Simulation summary

anatase TiO2:Al (2 Al replacing Ti, 1 O vacancy, 8-formula-unit cell) (lowest arrangement found, (001) film at +2% biaxial strain, space group P-1, the ideal anatase cell's axes a ≤ b) was studied in PBEsol on r²SCAN+rVV10 geometries (remark: not checked against measurements), where its average Born effective charge of Al along the a axis equals 3.45 e, its mean Born charge of aluminum in the b direction equals 2.79 e, its mean aluminum Born dynamical charge along c equals 3.66 e, its average Born effective charge of Ti along the a axis equals 5.15 e, its mean Born charge of titanium in the b direction equals 5.10 e and its mean titanium Born dynamical charge along c equals 4.93 e.